DFT results

Calculations on HfOSe (P213) with r2SCAN+rVV10 yield a mean atomic volume of 16.1 Å^3/atom.
With DFT-r2SCAN, we obtain for Ba₃Y₂O₆ (No. 139) a shear modulus of 37 GPa and an E-modulus of 99 GPa.
With DFT-r2SCAN, we obtain for LaTa2VO9 (P21) (element: O) an O vacancy formation energy E_vac at the surface of 2.03 eV.
Calculations on B2AsP (P3m1) with the study of doping limits (r2SCAN+rVV10, against HSE06's band edges) yield a p-type Fermi-level pinning energy above the valence-band maximum of -1.35 eV and an EC − EF at the n-type doping limit of -0.05 eV.